Task: estimate the HSE06 result for the (110) facet of intermetallic HfZr2Ag (space group P4/mmm) (film 11.1 angstroms in thickness).
Answer: work function φ 3.80 eV

Q: What does r²SCAN+rVV10 give for Pd_Cu in chalcopyrite copper aluminum diselenide (space group I-42d) (site fraction 1/16) (remark: doubtful: it includes the strain energy of another functional's geometry)?
A: The substitution energy E_sub is 1.01 eV.

Q: What does PBEsol give for the (11-20) facet of TaNbN2 (tantalum niobium nitride) (space group P-6m2) (film 4.4 angstroms in thickness)?
A: The work function φ is 4.07 eV.

Task: estimate the HSEsol result for intermetallic Y2Fe2In (space group P2/m).
Answer: average DOS within approximately ±0.4 eV of the Fermi level 0.506 states/eV per atom

Q: What does WC give for CaLa2Pd2 (space group P4/mbm)?
A: The average DOS within approximately ±0.2 eV of the Fermi level is 0.879 states/eV per atom.

Q: What does HSE06+D3(BJ) give for Se substituting for Te (next to 1 Sn, 1 Ti and 1 Zr) in Zr2TiSnTe8 (space group P2/m) (1 in 16)?
A: The average DOS within approximately ±0.4 eV of the Fermi level is 0.295 states/eV per atom.

Q: What does r²SCAN+SOC give for the (100) facet of Hf2TaNbGe2 (hafnium tantalum niobium germanide) (space group Immm) (film 5.7 angstroms in thickness)?
A: The work function φ is 4.08 eV.

Task: estimate the HSE06 result for Pb_Ge in argutite (germania) (x_Pb = 25%).
Answer: unit-cell parameter a 4.563 Å, lattice constant c 2.992 Å, mean dopant–neighbour distance over the 6 closest atoms 2.090 Å and atomic volume change ΔΩ/Ω0 11.97 %

Task: estimate the PBEsol result for O_F (2-fold site) in NaAgTl2F6 (sodium silver thallium fluoride) (space group R3) (site fraction 1/18).
Answer: substitution energy E_sub 2.44 eV

Q: What does r2SCAN give for the (110) facet of strontium orthogermanate (Sr2GeO4) (space group P2_1/m) (film 7.9 angstroms in thickness)?
A: The VBM depth below vacuum is 4.20 eV.

Task: estimate the HISS result for neutral V_Zr in ZrAsS (space group C2/m) (30-atom host supercell).
Answer: average DOS within approximately ±0.4 eV of the Fermi level 0.156 states/eV per atom

Task: estimate the PET-MAD-S 1.6 (machine-learned potential) result for the (311) facet of bcc tantalum (film 4.5 angstroms in thickness).
Answer: surface energy 2.94 J m⁻²
As measured, Ta (bcc, Im-3m) has a mean surface energy of 2.9 J/m² (best value, extrapolated to 0 K).